DFT results

Al3Ge5Si2As2 (space group P-4m2); a learned potential, quasi-harmonic to first order, on a structure that the potential relaxed and DFT didn't; orientationally averaged coefficient of linear thermal expansion α at 300 K from a machine-learned interatomic potential: 4.1 10⁻⁶/K; average linear CTE (300–1000 K, MLIP): 4.8 10⁻⁶/K; Grüneisen γ (300 K, ML potential): 0.57; constant-volume temperature derivative of pressure at 300 K from a machine-learned force field: 0.94 MPa/K; axial thermal expansivity along a at T = 300 K using a machine-learned force field: 4.2 10⁻⁶/K; αb (300 K, MLIP): 4.2 10⁻⁶/K
half-Heusler ScPtSb (space group F-43m); PET-OMAD, quasi-harmonic to first order (on a structure that the potential relaxed and DFT didn't); orientationally averaged coefficient of linear thermal expansion α at 300 K from a machine-learned interatomic potential: 9.1 10⁻⁶/K; average linear CTE (300–1000 K, MLIP): 9.5 10⁻⁶/K; Grüneisen γ (300 K, ML potential): 1.69; axial thermal expansivity along a at T = 300 K using a machine-learned force field: 9.1 10⁻⁶/K; αb (300 K, MLIP): 9.1 10⁻⁶/K; thermal expansion coefficient along the c axis at 300 K from a machine-learned potential: 9.1 10⁻⁶/K
LiCu4P2 (space group P42/mnm); a learned potential, quasi-harmonic to first order, on a structure that the potential relaxed and DFT didn't; orientationally averaged coefficient of linear thermal expansion α at 300 K from a machine-learned interatomic potential: 16.2 10⁻⁶/K; Grüneisen γ (300 K, ML potential): 1.75; constant-volume temperature derivative of pressure at 300 K from a machine-learned force field: 4.90 MPa/K; axial thermal expansivity along a at T = 300 K using a machine-learned force field: 6.3 10⁻⁶/K; αb (300 K, MLIP): 6.3 10⁻⁶/K; thermal expansion coefficient along the c axis at 300 K from a machine-learned potential: 36.1 10⁻⁶/K
Zr3Sn (space group Cmcm); a learned potential, quasi-harmonic to first order, on a structure that the potential relaxed and DFT didn't; orientationally averaged coefficient of linear thermal expansion α at 300 K from a machine-learned interatomic potential: 7.4 10⁻⁶/K; average linear CTE (300–1000 K, MLIP): 7.6 10⁻⁶/K; Grüneisen γ (300 K, ML potential): 1.31; constant-volume temperature derivative of pressure at 300 K from a machine-learned force field: 2.38 MPa/K; axial thermal expansivity along a at T = 300 K using a machine-learned force field: 2.4 10⁻⁶/K; αb (300 K, MLIP): 12.5 10⁻⁶/K
Ca2Pd3Ge4 (space group Cmcm); a learned potential, quasi-harmonic to first order, on a structure that the potential relaxed and DFT didn't; orientationally averaged coefficient of linear thermal expansion α at 300 K from a machine-learned interatomic potential: 14.6 10⁻⁶/K; Grüneisen γ (300 K, ML potential): 1.82; constant-volume temperature derivative of pressure at 300 K from a machine-learned force field: 3.77 MPa/K; axial thermal expansivity along a at T = 300 K using a machine-learned force field: 26.8 10⁻⁶/K; αb (300 K, MLIP): -9.7 10⁻⁶/K; thermal expansion coefficient along the c axis at 300 K from a machine-learned potential: 26.6 10⁻⁶/K
zirconium palladium hydride Zr5Pd3H (space group P6_3/mcm); a learned potential, quasi-harmonic to first order, on a structure that the potential relaxed and DFT didn't; orientationally averaged coefficient of linear thermal expansion α at 300 K from a machine-learned interatomic potential: 12.3 10⁻⁶/K; Grüneisen γ (300 K, ML potential): 2.33; constant-volume temperature derivative of pressure at 300 K from a machine-learned force field: 5.12 MPa/K; axial thermal expansivity along a at T = 300 K using a machine-learned force field: -24.3 10⁻⁶/K; αb (300 K, MLIP): -24.3 10⁻⁶/K; thermal expansion coefficient along the c axis at 300 K from a machine-learned potential: 85.4 10⁻⁶/K
zirconium tungsten aluminum boride Zr3W2Al3B (space group P6_3/mcm); a learned potential, quasi-harmonic to first order, on a structure that the potential relaxed and DFT didn't; orientationally averaged coefficient of linear thermal expansion α at 300 K from a machine-learned interatomic potential: 5.9 10⁻⁶/K; average linear CTE (300–1000 K, MLIP): 6.5 10⁻⁶/K; Grüneisen γ (300 K, ML potential): 1.31; constant-volume temperature derivative of pressure at 300 K from a machine-learned force field: 2.88 MPa/K; axial thermal expansivity along a at T = 300 K using a machine-learned force field: 6.7 10⁻⁶/K; αb (300 K, MLIP): 6.7 10⁻⁶/K
samarium zinc germanide Sm2ZnGe2 (space group P4/mbm); a learned potential, quasi-harmonic to first order, on a structure that the potential relaxed and DFT didn't; orientationally averaged coefficient of linear thermal expansion α at 300 K from a machine-learned interatomic potential: 17.5 10⁻⁶/K; Grüneisen γ (300 K, ML potential): 2.10; constant-volume temperature derivative of pressure at 300 K from a machine-learned force field: 3.83 MPa/K; axial thermal expansivity along a at T = 300 K using a machine-learned force field: 26.6 10⁻⁶/K; αb (300 K, MLIP): 26.6 10⁻⁶/K; thermal expansion coefficient along the c axis at 300 K from a machine-learned potential: -0.8 10⁻⁶/K
Ba5Pd6Ge6 (space group Im-3m); a learned potential, quasi-harmonic to first order, on a structure that the potential relaxed and DFT didn't; orientationally averaged coefficient of linear thermal expansion α at 300 K from a machine-learned interatomic potential: 13.7 10⁻⁶/K; average linear CTE (300–1000 K, MLIP): 13.9 10⁻⁶/K; Grüneisen γ (300 K, ML potential): 1.63; constant-volume temperature derivative of pressure at 300 K from a machine-learned force field: 2.79 MPa/K; axial thermal expansivity along a at T = 300 K using a machine-learned force field: 13.7 10⁻⁶/K; αb (300 K, MLIP): 13.7 10⁻⁶/K
intermetallic LiCuGa (space group P-3m1); a learned potential, quasi-harmonic to first order, on a structure that the potential relaxed and DFT didn't; orientationally averaged coefficient of linear thermal expansion α at 300 K from a machine-learned interatomic potential: 24.7 10⁻⁶/K; Grüneisen γ (300 K, ML potential): 1.77; constant-volume temperature derivative of pressure at 300 K from a machine-learned force field: 4.99 MPa/K; axial thermal expansivity along a at T = 300 K using a machine-learned force field: 25.5 10⁻⁶/K; αb (300 K, MLIP): 25.5 10⁻⁶/K; thermal expansion coefficient along the c axis at 300 K from a machine-learned potential: 22.9 10⁻⁶/K
praseodymium osmium boride PrOs2B2 (space group Fddd); PET-OMat, quasi-harmonic to first order (on a structure that the potential relaxed and DFT didn't); orientationally averaged coefficient of linear thermal expansion α at 300 K from a machine-learned interatomic potential: 3.1 10⁻⁶/K; average linear CTE (300–1000 K, MLIP): 4.0 10⁻⁶/K; Grüneisen γ (300 K, ML potential): 0.76; axial thermal expansivity along a at T = 300 K using a machine-learned force field: 11.5 10⁻⁶/K; αb (300 K, MLIP): 0.4 10⁻⁶/K; thermal expansion coefficient along the c axis at 300 K from a machine-learned potential: -2.4 10⁻⁶/K
YNiSi (space group Pnma); a learned potential, quasi-harmonic to first order, on a structure that the potential relaxed and DFT didn't; orientationally averaged coefficient of linear thermal expansion α at 300 K from a machine-learned interatomic potential: 11.0 10⁻⁶/K; average linear CTE (300–1000 K, MLIP): 11.7 10⁻⁶/K; Grüneisen γ (300 K, ML potential): 1.69; constant-volume temperature derivative of pressure at 300 K from a machine-learned force field: 3.82 MPa/K; axial thermal expansivity along a at T = 300 K using a machine-learned force field: 13.8 10⁻⁶/K; αb (300 K, MLIP): 9.1 10⁻⁶/K